First-principles data

Crystal  Case  Method  Remark  Result
Mo(110)-(2×1) with 0.5 ML of O in threefold hollow sites  C atom (bonded to O and 2 C; one of 2 alike) of intact adsorbed acetylacetone (enol), adsorbate coverage of 0.89 per nm²  PBEsol ΔSCF on r2SCAN+rVV10 geometries  not checked against measurements; at best metastable, as a reacted form is lower  core-level C 1s binding-energy shift (relative to C bonded to O and 2 C in gaseous Hacac, C-O 1.25 Å, C-C 1.43 to 1.50 Å, after adding the adsorbate-free surface's work function) -1.72 eV
fluorosilicate glass (SiOF) with 7% F (modelled as Si36F8O68)  reaction Si-F + H2S → Si-SH + HF of one molecule with one Si-F bond, at one 1.58 Å bond picked as typical, with the attacked Si bonded to F at 1.58, O at 1.60, O at 1.60 and O at 1.62 Å, and the leaving F to 1 Si, before the molecule comes  r2SCAN+rVV10  the glass is a bond-switching model  Bader effective charge of the Si being attacked 3.28 e; partial charge (Bader) on the leaving F -0.84 e